DFT results

Formula	Symmetry	Functional	Hole mass (harmonic mean over directions) [m_e]
In3Ga2P4As	R3m	DFT-r2SCAN	0.144